Calculated properties

## monoclinic cesium tetraiodocadmate (P2_1/m), neutral I vacancy (4-fold site), 28-atom supercell, referenced to the pure elements
PBEsol results
defect formation enthalpy ΔHf: 2.7 eV

## hexagonal La2PdCuGe2 (P-6m2)
PBEsol results
remark: without LO-TO splitting
highest optical phonon frequency at Γ: 233 cm^-1

## trigonal TiNiAl2 (11-20) (P3m1), 7.0 Å thin film
BEEF-vdW results
electronic density of states near the Fermi level (within about 0.2 eV): 0.808 states/eV per atom

## La5RuTe4, film, in (001) orientation,, ca. 10 Å thick, in the ordered crystal's own setting, outermost Ru sites occupied by Fe
PBEsol results
electronic density of states near the Fermi level (within about 0.2 eV): 0.797 states/eV per atom